When the (100) surface of Ta2Mo2CN in I-4m2 (6.5 Å film) is calculated with DFT (PBE), the N(E) within ~0.2 eV of E_F is 0.755 states/eV per atom. When a (001) slab of In (with a thickness of about 7 Å) is calculated with r2SCAN meta-GGA (remark: doubtful), the N(E) within ~0.2 eV of E_F is 0.333 states/eV per atom. When a sheet of 1T-TiSe2 in P-3m1 (5 layers) is calculated with optB88-vdW, the N(E) within ~0.2 eV of E_F is 0.284 states/eV per atom. We ran PBE+D3 on the (10-11) surface of NaIn2 in P6/mmm (8.3 Å film) and found that its N(E) within ~0.2 eV of E_F is 0.503 states/eV per atom. We ran BLYP on NiCo2Si6 in P-3m1 and found that its N(E) within ~0.2 eV of E_F is 0.226 states/eV per atom. When a (110) film of PdHg (about 11 Å thick, with In for the outermost Hg) is calculated with DFT (PBEsol) (remark: doubtful), the N(E) within ~0.2 eV of E_F is 0.370 states/eV per atom. When a 2D sheet of NbMoSe4 in Pmma (1 monolayer) is calculated with DFT-LDA, the N(E) within ~0.2 eV of E_F is 0.688 states/eV per atom. When the (110) surface of B2 ScAg in Pm-3m (9.6 Å film) is calculated with revPBE, the N(E) within ~0.2 eV of E_F is 1.074 states/eV per atom. We ran DFT (PBEsol) on bcc Nb and found that its N(E) within ~0.2 eV of E_F is 1.467 states/eV per atom and its mean Fermi speed is 5.771 10⁵ m/s. We ran DFT (PBE) on the (11-20) surface of CoAg in R-3m (8.1 Å film) and found that its N(E) within ~0.2 eV of E_F is 1.114 states/eV per atom, its near-E_F spin polarization is -66.45 % and its highest spin moment of any atom is 1.869 Bohr magnetons. When the (110) surface plane of CoPt2Ni in Pmmm (8.6-Å-thick slab) is calculated with BLYP, the N(E) within ~0.2 eV of E_F is 1.198 states/eV per atom, the near-E_F spin polarization is -59.49 % and the highest spin moment of any atom is 1.920 Bohr magnetons. We ran DFT (PBE) on a (100) slab of NiPt (film thickness ~9 Å, {111}-oriented with respect to the parent cubic axes) and found that its N(E) within ~0.2 eV of E_F is 1.611 states/eV per atom, its near-E_F spin polarization is -64.19 % and its highest spin moment of any atom is 0.864 Bohr magnetons. When IrPtSi2 in P21/m is calculated with WC, the N(E) within ~0.2 eV of E_F is 0.132 states/eV per atom. When Au4Cu in C2/m is calculated with DFT-LDA, the N(E) within ~0.2 eV of E_F is 0.289 states/eV per atom. We ran DFT (PBEsol) on the (100) surface plane of Zr2Ni2In in P4/mbm (7.1-Å-thick slab) and found that its N(E) within ~0.2 eV of E_F is 0.983 states/eV per atom. When the (001) surface of Ta2NbC3 in Immm (14.3 Å film) is calculated with RPBE, the N(E) within ~0.2 eV of E_F is 0.404 states/eV per atom.